Simulation summary

Cr3Si [Pm-3n], random distribution of chromium vacancies, 6.2 per 100 lattice sites, or 8% of the Cr sites, begun with parallel moments; DFT (PBEsol) (remark: from only one cell); mean size of an atom's magnetic moment: 0.01 μB; largest size of an atom's magnetic moment: 0.27 μB
CoAl [Pm-3m], atomic site-swapping disorder, long-range order parameter 0.51, where 1 is ordered and 0 random, begun with parallel moments; LDA on PBEsol geometries (remark: a cell changed shape, which a film might not allow); mean size of an atom's magnetic moment: 0.23 μB; largest size of an atom's magnetic moment: 1.50 μB
Ni3Al [Pm-3m], random distribution of nickel vacancies, 5.8 per 100 lattice sites, or 8% of the Ni sites, begun with parallel moments; r2SCAN on PBEsol geometries (remark: any ferromagnetism of this host is weak, and may not be real; this functional tends to overestimate metals' moments); mean size of an atom's magnetic moment: 0.21 μB; largest size of an atom's magnetic moment: 0.39 μB
Co2Si [Pnma], random distribution of silicon vacancies, 6.2 per 100 lattice sites, or 19% of the Si sites, begun with parallel moments; LDA on PBEsol geometries (remark: any ferromagnetism of this host is weak, and may not be real; not fully relaxed); mean size of an atom's magnetic moment: 0.32 μB; largest size of an atom's magnetic moment: 1.45 μB
CoSi [P213], randomly located carbon interstitial defects (C_i), 3.1 per 100 lattice sites, begun with parallel moments; DFT (PBEsol) (remark: the interstitials may not be on their most stable site); mean size of an atom's magnetic moment: 0.00 μB; largest size of an atom's magnetic moment: 0.00 μB
FeSi2 [P4/mmm], random distribution of silicon vacancies, 6.2 per 100 lattice sites, or 9% of the Si sites, begun with parallel moments; DFT (PBEsol) (remark: not fully relaxed); mean size of an atom's magnetic moment: 0.02 μB; largest size of an atom's magnetic moment: 1.46 μB
Mo [Im-3m], randomly placed Mn atoms on Mo sites, 3.0 per 100 lattice sites, begun with parallel moments; r2SCAN on PBEsol geometries (remark: this functional tends to overestimate metals' moments); mean size of an atom's magnetic moment: 0.13 μB; largest size of an atom's magnetic moment: 3.23 μB